Calculated properties

(101)-oriented alpha-cristobalite SiO₂ with a silanol number of 4.9 OH/nm2 (all single silanols), reaction Sn-O-H* + SiMe3(NMe2) → Sn-O-SiMe3* + HNMe2 (next cycle's ligand exchange; following O-H* + SnCl4 → O-SnCl3* + HCl and then O-SnCl3* + H2O → O-SnCl2(OH)* + HCl and then O-SnCl2(OH)* + H2O → O-SnCl(OH)2* + HCl and then O-SnCl(OH)2* + H2O → O-Sn(OH)3* + HCl; the grafted Sn is bonded to one O and one OH of the surface), A_cell = 1.63 nm²
functional: r2SCAN+rVV10
remark: the reference surface relaxed to a lower form; the starting fragment isn't quite the equation's
final length of the Si-O bond formed in the reaction: 1.73 Å